DFT results

| compound | symmetry | functional | result |
|---|---|---|---|
| AgIr3Ba4 | Pm | r2SCAN | atomic volume 31 Å3/atom |
| La6CO5 | C2/m | r2SCAN | abs. cross section per particle volume (small sphere in water, 400–700 nm) 38 μm²/μm³; abs. cross section per particle volume (small sphere in water, 700–1350 nm) 20 μm²/μm³ |
| DyCe3Rb4S8 | R-3m | r2SCAN+rVV10 | ΔE_hull 5 meV atom⁻¹; ρ_calc 4.24 g/cm^3; net magnetic moment excluding Dy 4f moments 1 μB per formula unit |
| C17H17NO4Zn | C2 | r2SCAN+rVV10 | E_f -0.3 eV/atom |
| GaCuNiMn | F-43m | r2SCAN | Mn 3d partial density of states at the Fermi level per eV per Mn atom 0.44; Ni 3d partial density of states at the Fermi level per eV per Ni atom 0.47; Cu 3d partial density of states at the Fermi level per eV per Cu atom 0.13; Ga 4s partial density of states at the Fermi level per eV per Ga atom 0.057; Ga 4p partial density of states at the Fermi level per eV per Ga atom 0.40 |
| SrPdP2O7 | Imma | r2SCAN | rigidity modulus 31.5 GPa; Young's modulus of elasticity 82.2 GPa; Poisson's ratio σ 0.30; ρ_calc 4.09 g/cm^3; bulk modulus 65.6 GPa; elastic anisotropy index Aᵁ 1.0 |
| La3SbS2 | Immm | r2SCAN+rVV10 | La 5d partial density of states at the Fermi level per eV per La atom 0.67; La 4f partial density of states at the Fermi level per eV per La atom 0.15; Sb 5s partial density of states at the Fermi level per eV per Sb atom 0.003; Sb 5p partial density of states at the Fermi level per eV per Sb atom 0.12; S 3p partial density of states at the Fermi level per eV per S atom 0.050 |
| Cu2Ti2GeSiAs2 | P-4m2 | r2SCAN | abs. cross section per particle volume (small sphere in water, 400–700 nm) 11 μm²/μm³; abs. cross section per particle volume (small sphere in water, 700–1350 nm) 4.4 μm²/μm³ |
| CrCo5O12 | P-1 | r2SCAN+U+rVV10 | principal EFG component V_zz at the Cr site -9.19 ×10²¹ V/m²; EFG asymmetry (Cr) 0.70; magnitude of e²qQ/h at the Cr site 33.3 MHz; highest zero-field quadrupole resonance frequency of the Cr nuclei 18.0 MHz |
| Al2Mg5 | C2/m | r2SCAN | abs. cross section per particle volume (small sphere in water, 400–700 nm) 4.7 μm²/μm³; abs. cross section per particle volume (small sphere in water, 700–1350 nm) 1.5 μm²/μm³ |
| CuAg3Na3Cl8 | C2/m | HSE06 | calculated minimum direct energy gap 2.03 eV |
| LiO8 | R-3m | r2SCAN+rVV10 | O–O nearest-neighbor distance 1.20 angstrom; minimum Li–O interatomic distance 2.07 angstrom |